HSE06 hybrid DFT gives Ga2BeS4 in I-4 a calculated energy band gap of 3.88 eV.